DFT results

A vacant Ga site (Va_Ga) in zinc-blende gallium arsenide (space group F-43m, no. 216) (charge -2, spin 1/2, about C3v symmetry, nucleus: As with 3 Ga at 2.45 to 2.46 Å, with the most spin) was studied in HSE06 (remark: sensitive to the k-mesh; the isotropic part lacks core polarization; in a test radical the isotropic part was over 25% off the all-electron value), where its ⁷⁵As isotropic hyperfine coupling constant a_iso equals 375 MHz and its ⁷⁵As anisotropic HFCC (A∥ − A_iso)/2 equals 175 MHz.
As on Si's site next to interstitial F in alpha-quartz SiO2 (space group P3221) (charge -1, spin 1/2, about C1 symmetry, nucleus: As with 4 O at 1.77 to 1.86 Å and 1 F at 1.84 Å, part of the defect and with the most spin) was studied in r2SCAN on HSE06 geometries (remark: this charge is never the stable one; the isotropic part lacks core polarization; in a test radical the isotropic part was over 25% off the all-electron value), where its ⁷⁵As isotropic hyperfine coupling constant a_iso equals 4658 MHz and its ⁷⁵As anisotropic HFCC (A∥ − A_iso)/2 equals 93.7 MHz.